Computed values

## ferroelectric LiTaO3 (R3c), B on O's site
DD-RSH-CAM results
distance from the B atom to its nearest neighbour, Ta (charge -3): 2.07 Å
displacement of the B atom from the lattice site (charge -3): 0.81 Å